DFT results

Compound	Symmetry	System	Method	Result
orthorhombic WPdSi	Pnma, #62	(001) biaxial strain, ε = +1%	DFT (PBE)	maximum first-shell W–neighbour separation r_max 3.274 Å; ε⊥ (normal to the (001) plane) -0.979 %
orthorhombic NbWMo2Se8	Pmm2, #25	(010) biaxial strain, ε = -1.5%	PBE+D3(BJ)	maximum first-shell W–neighbour separation r_max 2.529 Å; ε⊥ (normal to the (010) plane) 0.621 %